DFT results

HSE06-D3(BJ)//r2SCAN+rVV10 with a ωB97M-V cluster correction predicts that the etch step (*O)3Si(CH3) + HF(g) + NH3(g) → (*O)3SiF + CH4(g) + NH3(g) (HF replacing CH3, with NH3 as the proton's relay) on a-SiO₂ with a surface Si-CH₃ concentration of 4.1 × 10¹⁴ cm⁻² (at the silicon atom originally bound to oxygen at 1.61, 1.64 and 1.66 Å and to carbon at 1.84 Å, with the 1.84 Å bond being cleaved, 1.45 nm² slab model) (remark: not checked against measurements; one patch of a glass that a learned potential made; one site of one small amorphous model) has a pre-reaction coadsorption energy of the two molecules (negative values indicate binding) of -1.07 eV.